Calculated properties

NbMoGe<sub>4</sub> (space group No. 12), (100)-oriented surface, 12.5 Å film
functional: SCAN+rVV10
work function Φ: 4.39 eV